First-principles data

Ir(111) with a quarter monolayer of O adsorbed at fcc hollows in a (2×2) pattern, surface Ir atom (bonded to H and 9 Ir, and to Si of the adsorbate; 1.1 Å below the adsorbate-free surface's top heavy atom) beside reacted SiH2(NMe2)2 (split into C4H12N2Si (on Ir and O), H (on O) and H (on Ir)), coverage = 0.98/nm2 | PBEsol ΔSCF on r2SCAN+rVV10 geometries (remark: its lab check passed, but had no case like this; other products may be lower) | Ir 4f7/2 core-level binding energy (CLBE, Fermi-level reference, aligned to one measured peak) 60.43 eV | XPS chemical shift of Ir 4f7/2 from the substrate component -0.38 eV